First-principles data

* CaFI on phosphorene: r²SCAN+rVV10 interlayer binding energy 12.8 meV/Å², d_interlayer 3.68 Å, interface dipole -0.110 eV
* bilayer with zirconium diselenide on top of tin disulfide: r²SCAN+rVV10 interlayer binding energy 13.0 meV/Å², d_interlayer 3.39 Å, interface dipole 0.0418 eV